r2SCAN gives GaAl3P4 [P3m1] (on the lattice of GaAl3As4) an avg. NN distance rNN of 2.454 Å and an average distance from the P site to its 4 nearest neighbors of 2.458 Å.

r2SCAN predicts that CsNa2P [Pmmn] has a minimum optical phonon frequency ω_min at the Γ point (imaginary modes negative) of 38.74 cm-1.

LDA+U gives VPb₂Br₆ [C2/m] (lattice parameters set to VPb₂I₆ values) a maximum local spin moment of 2.710 Bohr magnetons.

LDA gives HfCoP [P6̄2m] (lattice parameters set to NbCoP values) a density of states within about 0.2 eV of the Fermi energy of 0.578 states/eV per atom.

HSE06 predicts that CaBiSe₃ [C2/m] has a calculated electronic band gap of 1.69 eV.

PBEsol predicts that PtAg [P6̄m2] has a density of states within about 0.2 eV of the Fermi energy of 0.404 states/eV per atom, a mean carrier speed at the Fermi energy of 8.587 10⁵ m/s, an isotropically averaged Drude plasma energy of 7.010 eV, an in-plane Drude plasma frequency of 7.602 eV, a Drude plasma energy ħω_p along the c axis of 5.643 eV and a product of resistivity and electron mean free path, averaged over directions of 8.562 10⁻¹⁶ Ω m².

PET-OMAD-S (machine-learned potential) gives Y4AlGaSi4 [C2/m] a bulk modulus B of 84 GPa.

r²SCAN+D3(BJ)-ATM predicts that RbAuSeO₂ [C2/c] has a me* of 0.63 m_e.

HSE06 gives SrFe₂S₄ [I4/m] (lattice parameters set to BaFe₂S₄ values) (remark: without LO-TO splitting) a highest optical phonon frequency at Γ of 400 cm-1.

MACE-MPA-0 (machine-learned potential) gives Ge7STe6 [R-3m] an elastic stiffness c44 of 51.49 GPa, a ν (Hill average) of 0.244, an aggregate compressional wave velocity VP of 3.947 km/s, a speed of sound (shear waves, polycrystal) of 2.298 km/s and a Debye temperature ΘD from the average sound velocity of 256.0 K.

DD-r²SCANH gives MgLaNO [Pmc21] a calculated electronic band gap of 2.57 eV.

r2SCAN gives C15 TiCo₂ [Fd3̄m] ((110) plane strained biaxially by +2%) a density of states within about 0.2 eV of the Fermi energy of 1.388 states/eV per atom, a strain energy per atom of 12.27 meV atom⁻¹ and an average in-plane normal stress (+ tensile, − compressive) of 7.872 GPa.

PET-OMAD-S (machine-learned potential) predicts that CdGaSbSe [R3m] ((0001)-plane biaxial strain: -3%, cell clamped out of plane) has a strain energy per atom of 19.57 meV atom⁻¹ and an average in-plane normal stress (+ tensile, − compressive) of -3.962 GPa.

LDA predicts that TaTi₃Sb₂P₂ [P3m1] has a calculated electronic band gap of 0.00 eV.

optB88-vdW predicts that Ti₄CN₃ [Pmmm] has a density of states within about 0.2 eV of the Fermi energy of 0.412 states/eV per atom.

ωB97X gives In₃GaSbAs₃ [Amm2] (remark: doubtful: the run may have ended in a false, metastable or unconverged electronic or spin state) a calculated min. direct gap of 4.051 eV.

PET-OMat-S (machine-learned potential) predicts that In₂Ga₂N₃Sb [R3m] has a minimum optical phonon frequency ω_min at the Γ point (imaginary modes negative) of 48.07 cm-1.

r2SCAN gives Y2LaSi6 [P6/mmm] a phonon-induced electrical resistivity parallel to the basal plane at 300 K of 28.96 μΩ·cm, a c-axis resistivity due to electron-phonon scattering at 300 K of 53.68 μΩ·cm, a λ of 1.102 and an electron MFP at 300 K of 3.112 nm.

BLYP predicts that Pt₅Pd [Cmmm] has a calculated electronic band gap of 0.00 eV.

HSE06+D3(BJ) gives TiSnPtS6 [R3] (-2.4% biaxial strain in the (0001) plane) a calculated electronic band gap of 1.59 eV.

r2SCAN gives In2GaAlSbAs2P [Cm] an average volume per atom of 26.4 Å³/atom.

HSE06 predicts that Ir₂Ru [Immm] has a calculated electronic band gap of 0.00 eV.

LAK predicts that SrInGeH [P3m1] has a me* of 0.28 m_e.

TASK gives CdSrICl3 [R3m] a hole effective mass mh* harmonically averaged over directions of 1.032 m_e.